| compound | case | theory | remark | calculated reaction energy of the conversion reaction [eV] |
|---|---|---|---|---|
| clean In2O3(111) slab with the bixbyite structure | reaction In* + Al(C2H5)3(g) → [1 Al in In's place]* + In(C2H5)3(g) at a top In atom (originally bonded to 5 O), 1.78 nm^2 surface supercell | r2SCAN+rVV10 | not checked against measurements | -1.56 |
| clean β-Ga2O3(010) | reaction Ga* + Al(CH3)3(g) → [1 Al in Ga's place]* + Ga(CH3)3(g) at a top Ga atom (originally bonded to 3 O), 1.37 nm^2 surface supercell | rev-vdW-DF2//r2SCAN+rVV10 | not checked against measurements; the surface is metastable, as it has a lower form | -2.21 |
| pristine amorphous HfO2 surface | reaction Hf* + ZrCl4(g) → [1 Zr in Hf's place]* + HfCl4(g) at a top Hf atom (originally bonded to 5 O), 1.19 nm^2 surface supercell | HSE06-D3(BJ)//r2SCAN+rVV10 | not checked against measurements; one patch of a glass that a learned potential made | -0.06 |
| clean (110) facet of rutile-structured TiO2 | reaction Ti* + NbCl5(g) → [1 Nb in Ti's place, with 1 Cl adsorbed]* + TiCl4(g) at a top Ti atom (originally bonded to 5 O), 1.15 nm^2 surface supercell | RPBE//r2SCAN+rVV10 | not checked against measurements; sensitive to the slab's thickness | -0.36 |
| pristine amorphous Al2O3 surface | reaction Al* + TaCl5(g) → [1 Ta in Al's place, with 2 Cl adsorbed]* + AlCl3(g) at a top Al atom (originally bonded to 3 O), 1.11 nm^2 surface supercell | HSE06-D3(BJ)//r2SCAN+rVV10 | not checked against measurements; one patch of a glass that a learned potential made | -1.85 |